Crystal; Symmetry; Case; Functional; Remark; Result
RbBrCl₂; P6₃/mmc; selenium dopant on a bromine site (Se_Br), 1 in 8; DFT (LDA); -; "M_tot per cell 1 μB; highest spin moment of any atom 0.347 μB"
Al₅In₂As₇; Cm; neutral indium-on-arsenic antisite defect (In_As) (site 7 of 7), 42-atom cell; DFT-PBEsol; doubtful; "M_tot per cell 0.460 μB; highest spin moment of any atom 0.051 μB"
GaInN₂; Cc; neutral gallium vacancy (V_Ga) (site 2 of 2), 32-atom cell; DFT-PBEsol; -; "M_tot per cell 2.945 μB; highest spin moment of any atom 0.512 μB"
Cs₅Br₃I₂; C2/m; selenium dopant on an iodine site (Se_I), 1 in 6; DFT-r2SCAN; -; "M_tot per cell 1 μB; highest spin moment of any atom 0.894 μB"
SnZnAg₂S₄; I-42m; magnesium dopant on a tin site (Mg_Sn), 1 in 4; DFT-r2SCAN; doubtful: the moment doesn't fit the electron count, so bands are partly filled on this k-mesh; "M_tot per cell 0.673 μB; highest spin moment of any atom 0.055 μB"
RuCo2Ni; P4/mmm; neutral Co vacancy, 32-atom cell; DFT-HSE06; -; "M_tot per cell 53.46 μB; highest spin moment of any atom 2.306 μB"
TlSbP₂S₆; P2₁; cadmium dopant on a thallium site (Cd_Tl), 1 in 4; DFT-r2SCAN; -; "M_tot per cell 1 μB; highest spin moment of any atom 0.326 μB"
InTeI; C2/m; neutral Te-on-I antisite, 36-atom cell; rVV10; -; "M_tot per cell 1 μB; highest spin moment of any atom 0.409 μB"
MgCdHgS3; Cm; neutral Hg vacancy (site 2 of 2), 24-atom cell; r2SCAN+D4; doubtful: the moment doesn't fit the electron count, so bands are partly filled on this k-mesh; "M_tot per cell 1.679 μB; highest spin moment of any atom 0.379 μB"
ZnMnIn₂F₆; Fm-3m; antimony dopant on a manganese site (Sb_Mn), 1 in 4; DFT-PBEsol; doubtful: the moment doesn't fit the electron count, so bands are partly filled on this k-mesh; "M_tot per cell 14.4 μB; highest spin moment of any atom 4.312 μB"
Hf2NbCr2N5; R3m; C substituting for N (next to 3 Hf and 3 Nb), 1 in 20; DFT-HSE06; -; "M_tot per cell 20.75 μB; highest spin moment of any atom 2.642 μB"
Li₆NCl₃; P-3m1; neutral lithium vacancy (V_Li) (next to 3 Li and 3 N), 40-atom cell; DFT-PBEsol; -; "M_tot per cell 1 μB; highest spin moment of any atom 0.280 μB"
WSrO₄; C2/c; germanium dopant on a tungsten site (Ge_W), 1 in 4; mBJ; -; "M_tot per cell 2 μB; highest spin moment of any atom 0.769 μB"
Si2N2O; Cmc21; Ir substituting for Si, 1 in 24; DFT-PBEsol; doubtful: the cell isn't fully relaxed; "M_tot per cell 1 μB; highest spin moment of any atom 0.395 μB"
AuCuBa₂O₄; P4/mmm; neutral copper vacancy (V_Cu), 32-atom cell; BLYP; doubtful; M_tot per cell 0.050 μB
CsB₃H₈; Cmcm; neutral boron vacancy (V_B) (3-fold site), 72-atom cell; DFT-PBEsol; -; "M_tot per cell 1 μB; highest spin moment of any atom 0.071 μB"
TaBi₂NaO₆; R3; neutral tantalum vacancy (V_Ta), 40-atom cell; OFR2; -; "M_tot per cell 0.994 μB; highest spin moment of any atom 0.058 μB"
orthorhombic ZnCu₂GeS₄; -; iridium dopant on a germanium site (Ir_Ge), 1 in 4; BLYP; doubtful: the moment doesn't fit the electron count, so bands are partly filled on this k-mesh; "M_tot per cell 0.631 μB; highest spin moment of any atom 0.259 μB"
orthorhombic CuGeO3; Pmma; Mg substituting for Cu, 25% Mg; MS-PBEl; not the ground state; "M_tot per cell 3 μB; highest spin moment of any atom 0.702 μB"
monoclinic TaBiBa₂O₆; -; ruthenium dopant on a bismuth site (Ru_Bi), 1 in 4; vdW-DF-cx; -; "M_tot per cell 0.997 μB; highest spin moment of any atom 0.702 μB"
zinc-blende CdTe; -; zirconium dopant on a cadmium site (Zr_Cd), 1 in 16; DFT-r2SCAN; doubtful: the moment doesn't fit the electron count, so bands are partly filled on this k-mesh; "M_tot per cell 1.75 μB; highest spin moment of any atom 1.089 μB"
double perovskite La₂LiSbO₆; -; neutral hydrogen interstitial defect (Hᵢ), 40-atom cell; GAM; -; "M_tot per cell 1.001 μB; highest spin moment of any atom 0.233 μB"
AgSe2O5; P-1; neutral O vacancy (site 5 of 5), 32-atom cell; HSE06+D3(BJ); -; "M_tot per cell 0.000 μB; highest spin moment of any atom 0.460 μB"
ReMo₂TaSe₈; Pmm2; neutral selenium vacancy (V_Se) (next to 2 Mo and 1 Re), 24-atom cell; DFT-HSE06; doubtful; "M_tot per cell 0.699 μB; highest spin moment of any atom 0.849 μB"
NbNiSi2; P4/nmm; neutral Si-on-Nb antisite, 32-atom cell; rVV10; doubtful; M_tot per cell 1.436 μB
Al7P3As4; P1; neutral Al vacancy (site 6 of 7), 28-atom cell; AM05; doubtful: the moment doesn't fit the electron count, so bands are partly filled on this k-mesh; "M_tot per cell 1.332 μB; highest spin moment of any atom 0.218 μB"
Mg₃Rb₂GeP₄; C222; carbon dopant on a phosphorus site (C_P), 1 in 16; vdW-DF2; -; "M_tot per cell 1 μB; highest spin moment of any atom 0.690 μB"
VMoNb₂S₈; P-6m2; phosphorus dopant on a sulfur site (P_S) (site 2 of 4), 1 in 24; rVV10; doubtful; M_tot per cell 3.491 μB
TiBaO₃; Amm2; arsenic dopant on an oxygen site (As_O) (next to 2 Ti), 1 in 24; PBEsol+SOC; doubtful: the moment doesn't fit the electron count, so bands are partly filled on this k-mesh; "M_tot per cell 0.786 μB; highest spin moment of any atom 0.256 μB; magnitude of the largest atomic orbital magnetic moment 0.010 μB"
CoMgLi₂F₆; R3; zinc dopant on a lithium site (Zn_Li) (6-fold site), 1 in 8; DFT-PBEsol; -; "M_tot per cell 11 μB; highest spin moment of any atom 2.493 μB"
RbCl₂; I4/mmm; sulfur dopant on a chlorine site (S_Cl) (6-fold site), 1 in 20; DFT-PBEsol; -; "M_tot per cell 1 μB; highest spin moment of any atom 0.369 μB"
Y₄S₃O₄; Amm2; nitrogen dopant on an oxygen site (N_O) (site 2 of 3), 1 in 12; DFT-r2SCAN; doubtful: the moment doesn't fit the electron count, so bands are partly filled on this k-mesh; "M_tot per cell 0.600 μB; highest spin moment of any atom 0.327 μB"